DFT results

alpha-quartz GeO2, H_i-H_i, charge +1, spin 1/2, about C1 symmetry, nucleus: Ge with 4 O at 1.73 to 1.74 Å, 3.3 Å from the atom with the most spin by DD-PBE0 on HSE06 geometries (remark: this charge is never the stable one) => quadrupole coupling eQVzz/h of ⁷³Ge 10.3 MHz, net spin on the atom (in its Voronoi cell) 0.014 electrons